We ran scalar-relativistic PBE0 on an isolated neutral Ge–Ru atom pair (lowest-lying state found, central collision (b = 0), energy in the centre-of-mass frame) (remark: not checked against measurements) and found that its closest-approach distance at 1 eV is 1.731 Å, its closest-approach distance at 3 eV is 1.668 Å, its closest-approach distance at 10 eV is 1.529 Å, its closest-approach distance at 30 eV is 1.338 Å, its closest-approach distance at 100 eV is 1.092 Å and its closest-approach distance at 300 eV is 0.853 Å.

When gaseous GaCl2(dmp) (name: dichloro(3-dimethylaminopropyl)gallium) is calculated with PBE0-D3(BJ)//ωB97X-D3(BJ) (remark: not checked against measurements), the ionisation energy (vertical) is 9.21 eV, the AIE is 8.38 eV, the adiabatic electron affinity including structural rearrangement of the anion is 0.16 eV and the VDE of the rearranged anion is 2.32 eV.

When the reaction [C2H5O]* + HfCl4 → Cl* + [C2H5O]HfCl3 at a full inhibitor layer of ethanol (bound by EtOH + OH* → C2H5O* + H2O; 5.9 per nm²) on amorphous HfO2 surface with an OH density of 6.7 nm⁻² (cell footprint 1.19 nm², gas pressure set to 10 Pa) is calculated with transition-state theory on rev-vdW-DF2//r2SCAN+rVV10 (remark: not checked against measurements; from a constrained structure, not a true saddle; in the adsorbed product the ligand only bridges to the surface; one patch of a glass that a learned potential made; the top may be a constrained point on the way into the layer; with estimated vibrations), the log10 of the site-normalised net rate (s⁻¹) at 150 °C, parallel reactions not considered is -4.0, the log10 of the site-normalised net rate (s⁻¹) at 250 °C, parallel reactions not considered is -3.3 and the log10 of the site-normalised net rate (s⁻¹) at 350 °C, parallel reactions not considered is -2.9.

When the reaction 31 NiCp(NO)(g) + 6 Si2Cl6(g) + 67/2 H2(g) → Ni31Si12(s) + 31 CpH(g) + 31 NO(g) + 36 HCl(g) is calculated with RPBE//rev-vdW-DF2 (remark: this method missed its lab check, putting depositions too far uphill), the electronic energy change of the reaction, ΔE is 35.15 eV, the ΔG_rxn (200 °C, each gas at 1 bar) is 12.31 eV, the ΔG_rxn (300 °C, each gas at 1 bar) is 7.48 eV and the ΔG_rxn (400 °C, each gas at 1 bar) is 2.78 eV.

We ran r2SCAN-D4//ωB97X-D3(BJ) on gaseous ReOCl2 (name: dichlorooxorhenium) (remark: not checked against measurements) and found that its ionisation energy (vertical) is 8.89 eV, its vertical EA is 1.60 eV, its adiabatic electron affinity (AEA) is 1.73 eV and its vertical detachment energy of the anion is 1.84 eV.

We ran r2SCAN+rVV10 on wurtzite-type Al0.75Sc0.25N with zinc substituted on 8.33% and silicon on 8.33% of the cation sites (stress-free, Al28Sc12Si4Zn4N48 SQS supercell, one configuration) and found that its mean Z*⊥(Al), perpendicular to c is 2.62 e, its average Born effective charge of Al, ∥ c is 2.74 e, its mean Z*⊥(Si), perpendicular to c is 3.22 e, its average Born effective charge of Si, ∥ c is 3.32 e, its mean Z*⊥(Sc), perpendicular to c is 3.03 e and its average Born effective charge of Sc, ∥ c is 3.32 e.

We ran r²SCAN on the Au vacancy on Al-terminated P21/m AuAl(001) (ideal bulk cut, most stable termination, unit cell with β = 92°) (remark: not checked against measurements; its lowest form is Au vacancy plus Al on Au's site plus Au on Al's site; may depend on the cell's size; this ideal face wouldn't be stable in equilibrium) and found that its E_f^eff at 300 °C (relative to stoichiometric bulk) is -0.39 eV.

When Mo_Ta in α-tantalum metal is calculated with RPBE (remark: the same calculation in PBEsol missed its lab check), the elastic dipole P, with Pij = P δij (positive for expansion of the host) is -3.4 eV.

When the reaction Ru(EtCp)2 → Ru(EtCp)* + EtCp* (Ru(EtCp)2 = bis(ethylcyclopentadienyl)ruthenium) on bare Mo(110) (1.12 nm² cell) is calculated with r2SCAN+rVV10 (remark: this method missed its lab check on barriers; a higher saddle may lie on the way; crowded by its periodic images; the adsorbed molecule has a nearly broken bond), the ΔE‡ (from the adsorbed state) is 0.92 eV.

When a Ti atom (bonded to 1 O at 1.85 Å and 5 N at 2.12 to 2.25 Å; in the electrode's outer plane against the amorphous SiO2) in a stack of a-HfO2 and a-SiO2 between two TiN(001) electrodes (+1.7 O/nm²) is calculated with r²SCAN (remark: one small model of the interface), the Bader charge on Ti in the ground state is 2.07 e.

We ran r2SCAN + a Boltzmann size-effect model on Pd2B in Pnnm ((111)-oriented single crystal, current direction [10-1], completely diffuse boundary scattering at the surfaces) (remark: not checked against measurements; its bulk resistivity comes from a calculation that missed its lab check) and found that its square-wire resistivity at 295 K and 5 nm linewidth is 56.2 μΩ·cm, its square-wire resistivity at 295 K and 10 nm linewidth is 34.3 μΩ·cm and its square-wire resistivity at 295 K and 20 nm linewidth is 23.4 μΩ·cm.

When the aqueous reaction CH3COOH + SiF2(OSiH3)2 → SiF2(OSiH3)(OC(O)(CH3)) + SiH3(OH) (undissociated molecules at 1 mol/L in pure water, no explicit solvent) is calculated with ωB97M-V/SMD//B3LYP-D4 (remark: checked against only a few measurements), the ΔG at 25 °C is 39.8 kJ/mol and the electronic energy change of the reaction is 38.0 kJ/mol.

When the reaction O-SiH2I* + H → O-SiH2* + HI (ligand's removal by a hydrogen atom; following O-H* + SiH2I2 → O-SiH2I* + HI; the grafted Si is bonded to one O of the surface) on α-cristobalite SiO2(101) with 4.9 single silanols per nm² (1.63 nm² cell) is calculated with HSE06-D3(BJ)//r2SCAN+rVV10 with a CCSD(T) cluster correction (remark: not checked against measurements), the reaction energy with reactants and products at infinite separation is 0.41 eV.

We ran r2SCAN + T-matrix and Boltzmann transport on Fe_i in β-gallia in C2/m (q = +1, S = 3/2, without phonon–carrier scattering, n_def = 1×10²⁰ cm⁻³) (remark: this method missed its lab check on dopants that give free carriers; the defect's scattering is probably a little low; leaves out scattering by the defect's spin or reorientation; the longest shear waves are probably too slow; rough, as an atom is too loosely held to be harmonic) and found that its mean phonon-defect scattering rate τ⁻¹ at a frequency of 1 THz is 2.8 ns⁻¹.

When a suspended (001)-oriented film, 0.57 nm in thickness, of tantalum monophosphide in I41md (asymmetric slab of 4 atomic layers, Ta-terminated top surface) is calculated with r²SCAN (remark: not checked against measurements; magnetic here, unlike the bulk, perhaps spuriously), the energy per atom relative to the bulk crystal at 0 K is 0.898 eV/atom and the energy relative to bulk, normalised to the nominal surface area (T = 0 K) is 2.60 J m-2.

We ran harmonic transition-state theory on r2SCAN+rVV10//rev-vdW-DF2 on loss of one Br atom from adsorbed SiHBr3 to the surface, forming SiHBr2* and Br*, on Si-terminated Mo3Si(110) (remark: the same calculation in rev-vdW-DF2 missed its lab check on barriers; it probably has a faster way to split; DFT didn't follow the whole path) and found that its 200 °C forward rate constant, log10(k/s⁻¹) is 12.2, its 300 °C forward rate constant, log10(k/s⁻¹) is 12.2, its 400 °C forward rate constant, log10(k/s⁻¹) is 12.3, its log10(k_rev/s⁻¹) at 300 °C, per site at unit coverages is 1.1 and its log10 of the reaction probability per incident gas molecule at 300 °C is -0.1.